4H-carborundum, ruthenium substituting for silicon, 4H polytype, charge -1, spin 1/2, on the hexagonal site of Si, about Cs symmetry, nucleus: Ru with 4 C at 2.00 to 2.07 Å, part of the defect and with the most spin; HSE06; site spin magnetisation (Voronoi-cell integration) 0.462 electrons; atomic s spin population ρ$_{s}$ (PAW sphere) 0.002 electrons; p-projected spin magnetization within the atom's PAW sphere 0.030 electrons; d contribution to the site's PAW-sphere spin magnetisation 0.351 electrons
monoclinic hafnium(IV) oxide (space group P2$_{1}$/c), vacancy-tungsten pair ($\mathrm{V_{O}}$–$\mathrm{W_{Hf}}$), charge -1, spin 3/2, on the O site with 3 Hf at a mean 2.08 Å, about C1 symmetry, nucleus: Hf with 6 O at 2.04 to 2.25 Å, 2.95 Å from the atom with the most spin; r2SCAN on HSE06 geometries; site spin magnetisation (Voronoi-cell integration) 0.059 electrons
elemental silicon-I, bismuth-vacancy complex ($\mathrm{V_{Si}}$–$\mathrm{Bi_{Si}}$), charge +1, spin 1, about Cs symmetry, nucleus: Si with 3 Si at 2.34 to 2.37 Å and 1 Bi at 2.77 Å, 4.52 Å from the atom with the most spin; PBEsol on HSE06 geometries (remark: the ground state is unsure; not a gapped ground state in this method); site spin magnetisation (Voronoi-cell integration) 0.034 electrons
monoclinic zirconium(IV) oxide (space group P2$_{1}$/c), lanthanum-hafnium pair ($\mathrm{La_{Zr}}$–$\mathrm{Hf_{Zr}}$), charge 0, spin 1/2, about C1 symmetry, nucleus: Hf with 7 O at 2.02 to 2.50 Å, part of the defect, 2.04 Å from the atom with the most spin; HSE06 (remark: a lower, rearranged state exists); site spin magnetisation (Voronoi-cell integration) -0.015 electrons; atomic s spin population ρ$_{s}$ (PAW sphere) -0.001 electrons; p-projected spin magnetization within the atom's PAW sphere -0.001 electrons; d contribution to the site's PAW-sphere spin magnetisation -0.014 electrons